- NH₄Cl (ammonium chloride) in F4̄3m: PBE volume 16.9 Å3/atom
- Ag2BaSiTe4 in I222: PBE volume 33.0 Å3/atom
- RbFe₃Ni₂As₂ in R3̄m: r2SCAN volume 17.3 Å3/atom
- BaSrAg₂As₂ in P3̄m1: PBE volume 26.9 Å3/atom